Calculated properties

r2SCAN predicts that As1 Cu3 (space group Pm$\bar{3}$m) has a Γ-point frequency of the computational cell's topmost phonon branch of 337.3 1/cm.
HSE06 predicts that C2 F2 O6 Rb5 Tl1 (space group Pm) has a Γ-point frequency of the computational cell's topmost phonon branch of 1482 1/cm.
HSE06+D3(BJ) predicts that AsTeCl (space group C2/m) has a Γ-point frequency of the computational cell's topmost phonon branch of 252.4 1/cm.
MACE-MPA-0+D3(BJ) (machine-learned potential) gives Mg3 Ni1 O4 (space group Pm$\bar{3}$m) (+3% uniaxial strain along [110], other dimensions held) a Γ-point frequency of the computational cell's topmost phonon branch of 521.2 1/cm, a total energy per atom referenced to zero strain of 7.774 meV/atom and a uniaxial stress (+ tensile, − compressive) of 8.656 GPa.